{"formula": "H/Si(100)-(2×1) (1 H per dimer atom) vs a-SiO2 (OH density 4.1 nm⁻²)", "case": "initial uptake of tricarbonyl(trimethylenemethane)ruthenium after the inhibitor (dimethylamino)trimethylsilane (100 Pa; a layer with a one-molecule gap in each cell wherever it stays), under 10 Pa of precursor", "xc": "transition-state theory on r2SCAN+rVV10 (no better than guessing on published processes)", "remark": "this method missed its lab check on sticking probabilities; first steps on ideal surfaces, not a film's selectivity; one patch of a glass that a learned potential made; the limits are for a further step that takes 1 s or no time; the reference surface relaxed to a lower form; the slab has a lower form; this approach missed its lab check on selectivity; uptake on H-terminated Si is rough; uptake on SiO2 is rough", "lower limit of the log10 uptake rate ratio (H-terminated Si/SiO2) at 250 °C": 0.7, "upper limit at 250 °C of log10(uptake rate on H-terminated Si / uptake rate on SiO2)": 2.5}